DFT results

Q: What does harmonic transition-state theory on rev-vdW-DF2 give for the dissociation of adsorbed SiH2Br into adsorbed SiHBr and H on Si/Ti-terminated C54 TiSi2(131) (a < b < c setting) (remark: this method missed its lab check on barriers; the barrier may be too low, as DFT didn't follow the whole path)?
A: The log10 of the forward rate coefficient in s⁻¹ at 200 °C is 9.1, the log10 of the forward rate coefficient in s⁻¹ at 300 °C is 9.8, the log10 of the forward rate coefficient in s⁻¹ at 400 °C is 10.3 and the base-10 logarithm of the per-site reverse rate constant in s⁻¹ at 300 °C and unit coverages is 7.8.

Task: estimate the B2GP-PLYP-D3(BJ)//ωB97X-D3(BJ) result for the gas-phase dissociative electron attachment e⁻ + HfCl3(NMe2) → HfCl2(NMe2)⁻ + Cl (remark: not checked against measurements).
Answer: thermodynamic threshold (T = 0 K) 4.49 eV

Q: What does r²SCAN+rVV10 give for a 2D In2S3 monolayer of the α-In2Se3 structure type (at +1% biaxial strain, uniform polarization reversal at fixed lattice, starting with the fourfold metal below and sixfold above, s is the path length over all atoms) (remark: not checked against measurements)?
A: The height of the middle anion above the metals' mean at s = 2.17 Å is 0.06 Å and the height of the middle anion above the metals' mean at s = 2.45 Å is 0.00 Å.

Q: What does detailed balance with unit sticking on rev-vdW-DF2 give for CpH adsorbed on N-terminated ε-TaN(10-11) (remark: this method missed its lab check on binding energies)?
A: The common logarithm of the desorption rate coefficient k_des in s⁻¹ at 200 °C is -9.7, the common logarithm of the desorption rate coefficient k_des in s⁻¹ at 300 °C is -4.8 and the common logarithm of the desorption rate coefficient k_des in s⁻¹ at 400 °C is -1.3.

Task: estimate the rev-vdW-DF2 result for substitutional Cl at the Co site 4.1 Å below the Al/Co-terminated CoAl(110) surface.
Answer: signed vertical distance of Cl above the clean slab's top atoms -3.72 Å, distance of Cl from the ideal lattice position 0.58 Å, Cl–Al nearest-neighbour distance 2.32 Å, Cl–Co nearest-neighbour distance 2.38 Å, Cl Bader charge -1.14 e and maximum host-atom displacement 0.40 Å

Q: What does PBE0-D3(BJ)//ωB97X-D3(BJ) give for the gas-phase ligand exchange RhCp(CO)2 + AlH3 → RhH(CO)2 + AlH2Cp (remark: not checked against measurements; the saddle lies below the separated products; part of the path wasn't followed, so the barrier may be higher)?
A: The ΔH‡ (298 K, singlet path, vs. separated reactants) is -8.7 kJ mol⁻¹.

Task: estimate the HSE result for a defect pair of an oxygen vacancy and a hydrogen interstitial in HfSiO4 (hafnium orthosilicate) (I41/amd, #141) (charge 0, spin 1/2, about Cs symmetry, nucleus: Hf with 7 O at 2.10 to 2.31 Å and 1 H at 2.33 Å, 3.66 Å from the atom with the most spin) (remark: hardly checked against measurements for such a metal; this charge is never the stable one; the orbital term is left out, and may be large; the isotropic part lacks core polarization).
Answer: ¹⁷⁷Hf Fermi contact hyperfine interaction 80.7 MHz and ¹⁷⁷Hf anisotropic hyperfine parameter b (A∥ = a + 2b) 8.90 MHz

Task: estimate the LDA result for tetragonal P42/nmc HfO2 with Ta substituting 12.5% of the cation sites and N substituting 6.25% of the anion sites (stress-free, Hf28Ta4O60N4 SQS supercell, one configuration) (remark: the same calculation in r2SCAN+rVV10 missed its lab check; the tetragonal cell is distorted, and is tetragonal only on average).
Answer: relative energy (polar Pca2_1 phase = 0) 60.8 meV per formula unit

Task: estimate the ωB97M-V/SMD//B3LYP-D4 result for the second transition state in the aqueous cleavage of the Si-Si bond of SiH2-Si on an edge of a ten-atom cage cut from silicon and capped with H, as on a (100) face (a cluster model of silicon) by OH⁻ (3 further explicit waters, etchant at 1 mol/L, associative path; at this point: Si-Si breaks).
Answer: Wiberg bond index of the Si–Si bond to the leaving group 0.71, IAO-derived charge of the silicon center 0.62 e and q_IAO(leaving Si) -0.13 e

Task: estimate the PBEsol ΔSCF on r²SCAN+rVV10 geometries result for a surface Si atom (bonded to 3 Si, and to Ge of the adsorbate; 0.3 Å below the adsorbate-free surface's top heavy atom) beside reacted GeH4 (split into GeH3 (on Si) and H (on Si)) on bare Si(100) p(2×2) surface with tilted dimers (at a coverage of 0.85/nm²) (remark: its lab check passed, but had no case like this; other products may be lower).
Answer: EB(Si 2p3/2) (adsorbate-free surface E_vac = 0, calibrated to one experimental line) 104.58 eV and Si 2p3/2 binding energy shift relative to the substrate peak 0.24 eV

Task: estimate the ωB97X-D3(BJ) result for gaseous TiCp(OH)2⁺ (singlet, cation of: (cyclopentadienyl)dihydroxotitanium).
Answer: min. Ti-C distance (centre to ligand) 2.290 Å, max. central atom-ligand distance d(Ti-C) 2.319 Å, Ti–O interatomic distance (central atom to ligand) 1.750 Å, ∠Cp–Ti–O 124 degrees and O-Ti-O bond angle 112 degrees

Q: What does r²SCAN give for the asymmetric Σ75 grain boundary (3 -4 0)/(2 -11 10) (52.2°) of Ir (fcc) with C at the interface (lowest-energy structure located, 1.8 solutes per nm²)?
A: The minimum C-Ir distance is 1.94 Å, the average Bader charge of the carbon solutes is -0.51 e and the average volume of Voronoi cells centered on C solute atoms is 10.9 Å^3.

Q: What does r²SCAN give for an O atom (bonded to 3 Ga; 2.58 Å from the defect) at an O vacancy (charge 0; the missing O was bonded to 2 Ga and 1 Zn; nearest metals Ga at 1.6 Å, Ga at 1.8 Å, Zn at 2.5 Å, Ga at 3.0 Å and Ga at 3.3 Å) in amorphous Ga-Zn mixed oxide with a molar Ga-to-Zn ratio of 5:1 (remark: such values missed their lab check; a learned potential made the glass)?
A: The ¹⁷O quadrupolar coupling constant C_Q is 4.50 MHz and the asymmetry parameter of the nuclear quadrupole interaction is 0.67.

Q: What does ωB97X-D3(BJ) give for gaseous TeO2F (name: fluorodioxotellurium)?
A: The harmonic wavenumber of normal mode 1 of 6 in order of increasing frequency is 151 cm^-1, the harmonic wavenumber of normal mode 2 of 6 in order of increasing frequency is 213 cm^-1, the harmonic wavenumber of normal mode 3 of 6 in order of increasing frequency is 263 cm^-1, the harmonic wavenumber of normal mode 4 of 6 in order of increasing frequency is 592 cm^-1, the harmonic wavenumber of normal mode 5 of 6 in order of increasing frequency is 639 cm^-1 and the harmonic wavenumber of normal mode 6 of 6 in order of increasing frequency is 939 cm^-1.

Q: What does PW6B95-D3(BJ)//ωB97X-D3(BJ) give for the gas-phase reaction Si(CH3)3(OCH3) + SiF(OH)(OSiH3)2 → Si(CH3)3(OSiF(OSiH3)2) + CH3OH (second reactant: a molecular model of a silanol beside a fluoride; surface modeled: silica) (remark: not checked against measurements)?
A: The ΔH‡ (298 K, singlet path, vs. separated reactants) is 84.6 kJ mol⁻¹.

Q: What does PBEsol on r²SCAN geometries give for copper on the cobalt site in CoSi2 (cobalt disilicide) (Fm-3m, #225) (rich limits from the elemental reference phases or the onset of spontaneous vacancy formation, neglecting secondary compound phases) (remark: not checked against measurements)?
A: The E_sol(Cu), Co-rich, μ_Cu = E_bulk(Cu) is 1.34 eV and the E_sol(Cu), Si-rich, μ_Cu = E_bulk(Cu) is -0.40 eV.